Formula; Space group; Theory; Formation energy [eV/atom]
hafnium trisulfide; P63/mmc, no. 194; r²SCAN+rVV10; -0.71